r²SCAN gives Ca2 K3 O6 Pu1 (C2/m) a calculated minimum direct band gap of 1.39 eV and a calculated band gap including spin-orbit coupling of 1.35 eV.
r2SCAN+rVV10 predicts that Ba4 Se3 Te1 (Pmmm) has a rate of change of the band gap with pressure of -49.3 meV/GPa, a calculated volume deformation potential of the band gap aV of 1.88 eV, a calculated direct band gap deformation potential ∂Eg,dir/∂ln V of 1.88 eV and a hydrostatic bulk modulus of 38.1 GPa.
r²SCAN predicts that Mg1 Y2 (P4/mmm) has a magnetization of 0.031 T and a spin polarisation P(EF) of -3 %.
r²SCAN predicts that HfZrSi (P-62m) has an imaginary part of the dielectric constant due to interband transitions at 0.5 eV of 43, an imaginary part of the dielectric constant due to interband transitions at 0.75 eV of 26, an imaginary part of the dielectric constant due to interband transitions at 1 eV of 18, an imaginary part of the dielectric constant due to interband transitions at 1.25 eV of 21, an imaginary part of the dielectric constant due to interband transitions at 1.5 eV of 29 and an imaginary part of the dielectric constant due to interband transitions at 2 eV of 30.
r²SCAN gives Er1 Ga1 Pt1 (Pnma) a distance between the nearest platinum and gallium atoms of 2.58 Å and a distance between the nearest erbium and platinum atoms of 2.87 Å.
r²SCAN gives Ni1 Sr1 Zn3 (Cmcm) a mean Bader atomic volume of strontium of 18.8 Å^3, a mean Bader atomic volume of nickel of 15.6 Å^3 and a mean Bader atomic volume of zinc of 18.9 Å^3.
r²SCAN gives Al4 Nb1 Sc1 (F-43m) an Al–Al nearest-neighbor distance of 2.60 Å, a distance between the nearest niobium and aluminum atoms of 3.06 Å and a distance between the nearest scandium and aluminum atoms of 3.06 Å.
r²SCAN predicts that Ga4 La3 (Immm) has a calculated energy band gap of 0.0 eV.
r2SCAN+rVV10 predicts that C33H20 (I-4) has a me* in the ab plane of 22 m_0 and a conduction-band effective mass along c of 1.9 m_0.
r2SCAN+rVV10 predicts that Ge2 Se4 Tl1 (Cm) has a 6s orbital population per Tl atom (occupied states) of 1.9, a band center ε_6s − E_VBM of occupied Tl states of -4.20 eV, a 6p orbital population per Tl atom (occupied states) of 0.9, a 4s orbital population per Ge atom (occupied states) of 1.4, a band center ε_4s − E_VBM of occupied Ge states of -8.86 eV and a 4p orbital population per Ge atom (occupied states) of 2.2.
r²SCAN gives Pd2 Rh1 Si1 (Fmmm) a volume-normalized absorption cross section of a small nanosphere in water (400–700 nm) of 14 μm²/μm³ and a volume-normalized absorption cross section of a small nanosphere in water (700–1350 nm) of 4.1 μm²/μm³.
r²SCAN predicts that Au2 Mg1 Sr8 (C2/m) has a mean Bader atomic volume of strontium of 31.1 Å^3, a mean Bader atomic volume of magnesium of 80.4 Å^3 and a mean Bader atomic volume of gold of 62.8 Å^3.